Calculated properties

crystal  system  theory  interatomic distance R(Ni-C) for the bond cleaved during the reaction [Å]  Mayer bond index of the Ni-C bond that the reaction cleaves  interatomic distance R(H-O) for the bond cleaved during the reaction [Å]  Mayer bond index of the H-O bond that the reaction cleaves  Ni-O bond distance (bond that forms during the reaction) [Å]  Mayer bond order for the nickel–oxygen bond established in the course of the reaction
the product complex of the gas-phase protolysis Ni(CH2CHCH2)Cp + HCOOH → Ni(HCOO)Cp + CH3CHCH2  singlet  ωB97X-D3(BJ)  2.03  1.19  2.66  0.00  1.87  0.65